Ru(0001)-(2×2) with 0.25 ML of O in hcp sites, surface Ru atom (bonded to O and 9 Ru, and to 2 C of the adsorbate; 1.0 Å below the adsorbate-free surface's top heavy atom) beside intact adsorbed 3-hexyne, 0.99 nm⁻² coverage; RPBE ΔSCF on r²SCAN+rVV10 geometries (remark: its lab check passed, but had no case like this); core-level Ru 3d5/2 binding energy (from the Fermi level, calibrated to one measured line) 280.25 eV; core-level Ru 3d5/2 binding-energy shift (relative to the substrate's own line) 0.26 eV